Computed values

r2SCAN meta-GGA gives an O atom (bonded to 1 In and 2 Ga; 2.96 Å from the defect) at an O vacancy holding one H (charge +1; as H on metal; the missing O was bonded to 2 In, 1 Ga and 1 Zn; nearest metals Ga at 1.8 Å, Zn at 2.2 Å, In at 2.6 Å, In at 2.8 Å and Ga at 3.3 Å) in amorphous InGaZnO4 (cooled at 270 K/ps) (remark: such values missed their lab check; a learned potential made the glass) a ¹⁷O quadrupolar coupling constant C_Q of 5.63 MHz and a η_Q of 0.37.